Simulation summary

r2SCAN predicts that GaFe6Sb3 (P63/m, No. 176) has a mean surface energy of the equilibrium morphology of 0.61 J m⁻², a flatness of the equilibrium crystal habit of 1, a Wulff shape elongation of 2.06, a sphericity of the equilibrium crystal shape of 0.86 and a formation energy of a 5 nm nanoparticle of 0.171 eV/atom.
r2SCAN+rVV10 gives Ti15CsB24Sb6 (P-31m, No. 162) a mean surface energy of the equilibrium morphology of 0.84 J m⁻², a Wulff area ratio A_{hkl}/A_total for the dominant form of 76 %, a flatness of the equilibrium crystal habit of 5.76, a Wulff shape elongation of 1 and a formation energy of a 5 nm nanoparticle of -0.801 eV/atom.
r2SCAN gives K3GaCrN4 (Pnna) a mean surface energy of the equilibrium morphology of 0.59 J m⁻², a Wulff area ratio A_{hkl}/A_total for the dominant form of 35 %, a flatness of the equilibrium crystal habit of 1.08, a sphericity of the equilibrium crystal shape of 0.86 and a formation energy of a 5 nm nanoparticle of -0.311 eV/atom.
PBEsol gives Nb18Mg7O36 (Pm, No. 6) a mean surface energy of the equilibrium morphology of 0.92 J m⁻², a Wulff area ratio A_{hkl}/A_total for the dominant form of 60 %, a flatness of the equilibrium crystal habit of 3.14, a Wulff shape elongation of 1.06, a sphericity of the equilibrium crystal shape of 0.73 and a formation energy of a 5 nm nanoparticle of -2.448 eV/atom.
r2SCAN gives Sn8Ti3HfO16 (C222, No. 21) a mean surface energy of the equilibrium morphology of 0.37 J m⁻², a Wulff area ratio A_{hkl}/A_total for the dominant form of 32 %, a flatness of the equilibrium crystal habit of 1.04, a Wulff shape elongation of 2.92, a sphericity of the equilibrium crystal shape of 0.81 and a formation energy of a 5 nm nanoparticle of -2.183 eV/atom.
r2SCAN+rVV10 gives AlCsS3 (P21/c, No. 14) a mean surface energy of the equilibrium morphology of 0.27 J m⁻², a Wulff area ratio A_{hkl}/A_total for the dominant form of 49 %, a flatness of the equilibrium crystal habit of 1.07, a Wulff shape elongation of 2.99, a sphericity of the equilibrium crystal shape of 0.80 and a formation energy of a 5 nm nanoparticle of -1.160 eV/atom.
r2SCAN gives silica (Ia-3d, No. 230) (remark: with most of the surface rearranged) a mean surface energy of the equilibrium morphology of 0.72 J m⁻², a Wulff area ratio A_{hkl}/A_total for the dominant form of 100 %, a flatness of the equilibrium crystal habit of 1, a Wulff shape elongation of 1, a sphericity of the equilibrium crystal shape of 0.81 and a formation energy of a 5 nm nanoparticle of -2.884 eV/atom. Experiment gives SiO2 (phase not stated) a mean surface energy of 0.307 J/m² (silica).
r2SCAN+rVV10 predicts that Ga24Th10RbCs4 (Pmm2, No. 25) has a mean surface energy of the equilibrium morphology of 0.26 J m⁻², a Wulff area ratio A_{hkl}/A_total for the dominant form of 83 %, a flatness of the equilibrium crystal habit of 8.21 and a sphericity of the equilibrium crystal shape of 0.47.
r2SCAN predicts that LaCeO2 (R-3m) has a mean surface energy of the equilibrium morphology of 0.98 J m⁻², a flatness of the equilibrium crystal habit of 1.04, a Wulff shape elongation of 1, a sphericity of the equilibrium crystal shape of 0.90 and a formation energy of a 5 nm nanoparticle of -2.940 eV/atom.
r2SCAN predicts that AlMn4Sb4 (I4/m, No. 87) has a mean surface energy of the equilibrium morphology of 0.44 J m⁻², a Wulff area ratio A_{hkl}/A_total for the dominant form of 69 %, a flatness of the equilibrium crystal habit of 1, a Wulff shape elongation of 2.09, a sphericity of the equilibrium crystal shape of 0.82 and a formation energy of a 5 nm nanoparticle of -0.050 eV/atom.
PBEsol gives InHf3B5 (P-6m2, No. 187) a mean surface energy of the equilibrium morphology of 1.08 J m⁻², a Wulff area ratio A_{hkl}/A_total for the dominant form of 73 % and a Wulff shape elongation of 1.
r2SCAN gives Cs6K6Ge8Ta6Si4O45 (C2, No. 5) a mean surface energy of the equilibrium morphology of 0.35 J m⁻² and a Wulff area ratio A_{hkl}/A_total for the dominant form of 74 %.